crystal  system  method  remark  barrier height from the molecule's lowest-energy configuration adjacent to the bond [eV]
non-crystalline SiC hydrogenated to 42 at.% H (cell formula Si40C44H60)  reaction Si-Si + CH3OH → Si-OCH3 + H-Si of one molecule with one Si-Si bond, at the bond with the lowest transition state found  rev-vdW-DF2 on r²SCAN+rVV10 geometries  barely checked against measurements; the glass is a bond-switching model; probably about 0.2 eV too low, to judge by coupled cluster on molecules  1.63